Computed values

| Crystal | Symmetry | Method | Result |
|---|---|---|---|
| LaTaO4 | #36 | r²SCANh | net spin moment 0.00 Bohr magnetons per atom |
| Tl3CdF5 | P4/nmm | hybrid DFT (HSE06) | theoretical smallest valence-to-conduction band separation at the same k-point 4.02 eV |